HSE gives the copper hafnium selenide Cu2HfSe3 (space group C2/m) a magnetic moment of 0.00 μB/atom.
GGA-PBEsol gives tetragonal tin monophosphide an elastic shear modulus of 40 GPa and a modulus of elasticity in tension of 101 GPa.
r²SCAN gives the (110) surface of Zn5Ga12O2N14 (space group Pm) a surface energy γ of 1.64 J/m2.
r²SCAN gives Al4Si (space group R-3m) a formation enthalpy of 0.13 eV atom⁻¹.
r²SCAN gives a (112) slab of magnesium niobium boride MgNbB4 (space group Pmma) a WF of 4.29 eV.
r²SCAN gives intermetallic YCoSn (space group P-62m) a largest atom-resolved magnetic moment of 1.57 Bohr magnetons, a saturation magnetization of 0.00 T, a magnitude of the spin polarisation of the Fermi-level density of states of 0.00 % and an energy of the lowest non-ferromagnetic order relative to the ferromagnetic state of -7 meV per magnetic atom.
r²SCAN predicts that intermetallic NdPdSn (space group P-62m) has an atomic volume of 23.1 Å^3/atom.
Boltzmann equation in r²SCAN gives the iron gallium aluminum nitride Fe2Ga2AlN5 (space group I-4m2) (temperature: 300) a ⟨Γ/ω⟩ (phonon BTE, r2SCAN, 300 K) of 0.31 % and an off-diagonal share of the lattice thermal conductivity at 300 K from r2SCAN Boltzmann transport of 0.19 %.
r²SCAN+rVV10 predicts that BNSe (space group P2_1) has a formation enthalpy of -0.93 eV atom⁻¹.
r²SCAN gives intermetallic Dy2Ni2Sn (space group P4/mbm) a density of 9.58 g/cm3, an E_compound − E_competing phases of 20 meV atom⁻¹ and a density of states at the Fermi level of 0.55 per eV per atom.
HSE gives the iron ruthenium aluminum silicide Fe3Ru3Al4Si6 (space group P-4n2) (temperature: 300) a lattice thermal conductivity along the most conductive direction at 300 K from the Boltzmann transport equation with HSE06 of 8.73 W/m·K, a HSE06-BTE average κ_lat at 300 K with no isotope scattering of 8.47 W/m·K, a fractional four-phonon scattering rate Γ_4/Γ_tot of heat-carrying phonons at 300 K from the HSE06 Boltzmann transport equation (BTE) of 3.5 %, a phonon mean free path at 50% cumulative lattice thermal conductivity at 300 K (BTE, HSE06) of 73.4 nm, an a-axis lattice thermal conductivity at 300 K (BTE, HSE06) of 8.73 W/m·K and a κ_ph,b (300 K, HSE06 BTE) of 8.73 W/m·K.
r²SCAN predicts that a (101) slab of copper gallium sulfide Cu3GaS4 (space group P222_1) has a surface energy γ of 0.58 J/m2.
Boltzmann equation in the hybrid HSE06 gives the lithium tantalum oxide LiTaO2 (space group R3m) (temperature: 300, grain: 20) a direction-averaged lattice thermal conductivity κ_lat at 300 K from the HSE06 phonon BTE of 21.79 W/m·K, a lattice thermal conductivity along the least conductive direction at 300 K (BTE, HSE06) of 5.87 W/m·K, an anisotropy factor κ_lat(max)/κ_lat(min) at T = 300 K from the BTE with the HSE06 hybrid functional of 5.06, a HSE06-BTE average phonon linewidth normalized by frequency at 300 K of 2.48 %, a κ_C/(κ_P + κ_C) at 300 K (phonon BTE, HSE06) of 0.71 % and an orientation-averaged phonon thermal conductivity at 300 K for a crystallite size of 20 nm, calculated with the HSE06 hybrid functional of 8.3 W/m·K.
r²SCAN gives CNTi3 (space group C2/m) a bulk elastic modulus of 197 GPa.
r²SCAN+rVV10 predicts that ThVO4Cl (space group C2/m) has an atomic volume of 17.3 Å^3/atom.
r²SCAN predicts that C4N5Nb5Sc4 (space group I4mm) has a bulk elastic modulus of 264 GPa.
r²SCAN gives intermetallic Sc2HfTi6 (space group P6/mmm) a current spin polarisation (positive for majority spin) of 0.00 %, a smallest unscreened plasma frequency for any polarisation direction of 2.28 eV, an ω_p (maximum over directions) of 3.18 eV, a ρ × λ of 21.9 10⁻¹⁶ Ω m², a best-axis resistivity scaling figure of merit ρ_0 × λ of 15.6 10⁻¹⁶ Ω m² and a resistivity–mean free path product along the least favorable axis of 27.5 10⁻¹⁶ Ω m².
r²SCAN gives the calcium yttrium zinc nitride Ca2Y3Zn2N5 (space group I4/mmm) a formation enthalpy of -1.27 eV atom⁻¹.
Boltzmann equation in PET-MAD, on a structure that the potential relaxed and DFT didn't predicts that As4In6S3 (space group R3) (temperature: 300, grain: 50) has a directionally averaged lattice contribution to the thermal conductivity at 300 K (MLFF + BTE) of 6.83 W/m·K, a MLIP-BTE lattice thermal conductivity κ_L in the best-conducting direction at 300 K of 7.20 W/m·K, a min. principal κ_L (300 K, BTE, MLIP) of 6.10 W/m·K, a MLIP-based Boltzmann-transport lattice thermal conductivity anisotropy (highest/lowest direction) at 300 K of 1.18, an isotropic average of κ_l at 300 K in the absence of isotopic disorder (MLFF-based Boltzmann transport calculation) of 6.84 W/m·K and a mean relative phonon linewidth at 300 K (BTE, machine-learning potential) of 1.27 %.
r²SCAN predicts that Sc3TiRh4SbTe3 (space group P-42m) has a density of 7.53 g/cm3, an E_compound − E_competing phases of 12 meV atom⁻¹ and a cohesive energy E_c of 5.10 eV atom⁻¹.
r²SCAN+rVV10 predicts that the titanium niobium tin telluride TiNb5SnTe (space group Pmm2) has a magnetic moment of 0.00 μB/atom.
r²SCAN gives the barium zinc oxide Ba2Zn5O7 (space group Pmn2_1) a magnetic moment of 0.00 μB/atom.
r²SCAN gives CaGeO3 (space group I41/a) a κ-weighted median phonon MFP (r2SCAN, BTE, 300 K) of 50.6 nm and a proportion of heat-carrying phonon scattering due to four-phonon interactions in an r2SCAN BTE calculation at 300 K of 4.0 %.
r²SCAN gives intermetallic YZn10Al2 (space group Fmmm) a clean-limit coherence length (r2SCAN) of 4150 nm, an intrinsic London penetration depth calculated with r²SCAN of 45 nm, a twice the first moment of the Eliashberg function α²F(ω) in r2SCAN of 115 meV² and an Allen-Dynes logarithmic average frequency ω_ln calculated with the r2SCAN functional of 12.1 meV.
MPB, on r²SCAN with the gap of HSE06 gives the silver bismuth oxide AgBiO2 (space group P2_1/m) a min. pitch of two adjacent waveguides operating at 633 nm of 712 nm.
r²SCAN+U gives the thallium copper oxide TlCuO (space group Cmcm) an elastic shear modulus of 4 GPa and a modulus of elasticity in tension of 11 GPa.
a photodiode's simulation (drift-diffusion, with HSE06's gap and AMSET on r²SCAN's bands) gives the zirconium tin oxide ZrSnO4 (space group Pca2_1) (wavelength: 193, thickness: 1200, diameter: 40, bias: 3, gap: HSE06, bands: semilocal) a photodiode cut-off frequency of 10.26 GHz, a photodiode quantum efficiency (QE) at 193 nm of 100 %, an efficiency-bandwidth product of 10.26 GHz and a photocurrent density at saturation of 1960.5 A/cm².
r²SCAN's bands fitted to HSE06's (with spin-orbit coupling) gives the strontium cadmium oxide SrCdO2 (space group Pnma) a bandgap of the input band structure (HSE06 with spin-orbit coupling, negative if the bands overlap) of 2.01 eV.
Boltzmann equation in the hybrid HSE06, with Be's mass set to 24.3 gives beryllium orthovanadate (space group P-4) (temperature: 300, mass of: Be, mass: 24.3) an average lattice thermal conductivity at 300 K from the Boltzmann transport equation (HSE06, mass of one element changed) of 15.39 W/m·K, a lattice thermal conductivity along the most conductive direction at 300 K from the Boltzmann transport equation (HSE06, atomic mass of one element changed) of 15.81 W/m·K, a HSE06 Boltzmann-transport lattice thermal conductivity κ_l along the poorest-conducting direction at 300 K after mass substitution on one element of 15.18 W/m·K, a lattice thermal conductivity anisotropy ratio κ_max/κ_min at 300 K (BTE, HSE06, one element's mass changed) of 1.04, a HSE06-BTE mean phonon thermal conductivity κ_ph at 300 K with no isotope disorder and the mass of one element substituted of 15.41 W/m·K and a HSE06-BTE average phonon linewidth normalized by frequency at 300 K with mass substitution on one element of 1.04 %.
r²SCAN gives BiIr2SbScTa (space group I-4) an atomic volume of 20.9 Å^3/atom.
r²SCAN gives As4CdSi2Zn (space group I-4) an atomic volume of 22.7 Å^3/atom.
r²SCAN predicts that As3Nb4Se (space group P-6m2) has an atomic volume of 17.6 Å^3/atom.